compound & symmetry & system & functional & density of states within about 0.2 eV of the Fermi level [states/eV per atom] \\
\hline
Ta$_{4}$VMn$_{5}$(101) surface & P4/mmm, tetragonal & film thickness 11.7 Å & PBEsol & 0.734 \\